{"compound": "ThFeCo4", "space_group": "P-6m2", "method": "DFT-r2SCAN", "D_calc [g/cm3]": 10.03, "E_compound − E_competing phases [meV atom⁻¹]": 90, "cohesive energy (E_coh) [eV per atom]": 4.97, "density of states at the Fermi energy [per eV per atom]": 1.39}
{"compound": "Si2(CN2)N2", "space_group": "Pc, monoclinic", "system": "spin polarization neglected", "method": "r2SCAN+rVV10", "D_calc [g/cm3]": 2.33, "cohesive energy (E_coh) [eV per atom]": 6.03}
{"compound": "La12Ni6Pb", "space_group": "Im-3, cubic", "method": "DFT-r2SCAN", "D_calc [g/cm3]": 6.85, "E_compound − E_competing phases [meV atom⁻¹]": -9, "cohesive energy (E_coh) [eV per atom]": 4.41, "density of states at the Fermi energy [per eV per atom]": 1.11}
{"compound": "KTi3Bi5", "space_group": "P6/mmm, hexagonal", "method": "r2SCAN+rVV10", "D_calc [g/cm3]": 7.79, "E_compound − E_competing phases [meV atom⁻¹]": -11, "cohesive energy (E_coh) [eV per atom]": 3.50, "density of states at the Fermi energy [per eV per atom]": 0.50}
{"compound": "Ba3P14", "space_group": "P2_1/c, monoclinic", "method": "DFT-r2SCAN", "D_calc [g/cm3]": 3.18, "E_compound − E_competing phases [meV atom⁻¹]": -19, "cohesive energy (E_coh) [eV per atom]": 3.78}
{"compound": "Zr2Ir3Si5", "space_group": "Ibam, orthorhombic", "method": "DFT-r2SCAN", "D_calc [g/cm3]": 9.52, "E_compound − E_competing phases [meV atom⁻¹]": 3, "cohesive energy (E_coh) [eV per atom]": 6.50, "density of states at the Fermi energy [per eV per atom]": 0.23}
{"compound": "Fe7Zn", "space_group": "P4/mmm, tetragonal", "method": "DFT-r2SCAN", "D_calc [g/cm3]": 7.92, "E_compound − E_competing phases [meV atom⁻¹]": 19, "cohesive energy (E_coh) [eV per atom]": 4.25, "density of states at the Fermi energy [per eV per atom]": 0.63}
{"compound": "GaGeAs", "space_group": "Imm2, orthorhombic", "method": "r2SCAN+rVV10", "D_calc [g/cm3]": 5.31, "E_compound − E_competing phases [meV atom⁻¹]": 54, "cohesive energy (E_coh) [eV per atom]": 3.62}
{"compound": "Cs3TbF6", "space_group": "Fm-3m, cubic", "method": "r2SCAN+rVV10", "D_calc [g/cm3]": 4.63, "E_compound − E_competing phases [meV atom⁻¹]": 50}
{"compound": "Tm6Ni2Hg", "space_group": "Immm, orthorhombic", "method": "DFT-r2SCAN", "D_calc [g/cm3]": 10.46, "E_compound − E_competing phases [meV atom⁻¹]": 4, "density of states at the Fermi energy [per eV per atom]": 0.86}
{"compound": "MoSi2-type Ti2Zn", "space_group": "I4/mmm", "method": "DFT-r2SCAN", "D_calc [g/cm3]": 5.54, "E_compound − E_competing phases [meV atom⁻¹]": -4, "cohesive energy (E_coh) [eV per atom]": 3.78, "density of states at the Fermi energy [per eV per atom]": 0.90}
{"compound": "AlSiTe3", "space_group": "P-31m, trigonal", "method": "r2SCAN+rVV10", "D_calc [g/cm3]": 4.97, "E_compound − E_competing phases [meV atom⁻¹]": -14, "cohesive energy (E_coh) [eV per atom]": 3.52}